cubic BAs [F-43m], at 6 GPa / PBE+D3(BJ) / average electron effective mass: 0.29 m_0
rutile SnO2 [P42/mnm], -0.8% biaxial strain in the (001) plane / DFT (PBEsol) / average electron effective mass: 0.17 m_0; vs expt.: unstrained SnO2 (P42/mnm): electron mass = 0.3 m_e (density-of-states)
antifluorite Na2Se, at 2 GPa / PBEsol+SOC / average electron effective mass: 0.23 m_0
CaZn2As2 [P-3m1] / DFT (r2SCAN) / average electron effective mass: 0.19 m_0